Computed values

1. Pt2AuAg [C2/m, no. 12], (010) surface plane, 4.2 Å film: LDA work function φ 5.19 eV
2. SnSi3C2Ge2 [Pm, no. 6], carbon-site phosphorus (next to 3 Si and 1 Sn), 25% P: PBEsol unit-cell edge length a 5.112 angstrom, lattice parameter b 3.782 angstrom, length of lattice vector c 7.288 angstrom, mean dopant–neighbour distance over the 4 closest atoms 2.379 angstrom, relative variation of the volume per atom 7.007 %
3. TiSnSe4 [P21/m, no. 11], sheet, 2 layers: r²SCAN+rVV10 electron affinity (EA) 5.49 eV
4. AlB2-type hafnium diboride [P6/mmm, no. 191]: WC electronic DOS in a window of about ±0.4 eV centered on the Fermi energy 0.089 states/eV per atom
5. ZnTiO3 (zinc metatitanate) [Pna21, no. 33]: r2SCAN lowest ω_opt(Γ) (< 0 if imaginary) 90.38 cm^-1
6. CoFe2O4 (cobalt ferrite) [Fd-3m, no. 227]: PBE (remark: doubtful) average nearest-neighbor distance ⟨d_NN⟩ 1.929 angstrom, mean interatomic distance between cobalt and its 4 nearest neighbouring atoms 1.923 angstrom
7. WTeMo2O12 [Cm, no. 8]: LAK (remark: doubtful) hole effective mass m_h* harmonically averaged over directions 1.576 m0
8. InAlS3 [R3c]: PBE calculated density 3.969 g/cc, average nearest-neighbor distance ⟨d_NN⟩ 2.445 angstrom, unit-cell edge length a 6.366 angstrom, length of lattice vector c 17.02 angstrom, mean interatomic distance between aluminum and its 6 nearest neighbouring atoms 2.465 angstrom
9. Cd4SeTe3 [R3m, no. 160], cadmium-site vanadium (site 1 of 4), 6.25% V: PBEsol unit-cell edge length a 4.520 angstrom, length of lattice vector c 44.11 angstrom, mean dopant–neighbour distance over the 4 closest atoms 2.659 angstrom, relative variation of the volume per atom -0.762 %
10. MoSSe [Pm], sheet, 2 layers: PBE+D3(BJ) (remark: doubtful) electron affinity (EA) 4.31 eV
11. CoAgAs4 [P21/c, no. 14], (010) surface plane, 6.0 Å film: PBE electronic DOS in a window of about ±0.2 eV centered on the Fermi energy 0.270 states/eV per atom
12. TiO2 (titanium dioxide) [Fd-3m, no. 227], titanium-site germanium, 1 in 8: PBE0 calculated largest energy gap near the Fermi level 5.715 eV, calculated energy separation between the highest filled and lowest empty states 5.715 eV [experiment: undoped TiO2 (anatase, I41/amd): band gap = 3.2 eV (bulk)]